DFT results

r²SCAN run on SiSbSe₃, neutral selenium-site vacancy in a sheet, 30-atom cell (remark: doubtful) finished: electron affinity = 4.46 eV
MS-PBEl run on Mg2PbS3, (11-20) film, about 8 Å thick (on the ordered crystal's own axes) finished: electron affinity = 2.91 eV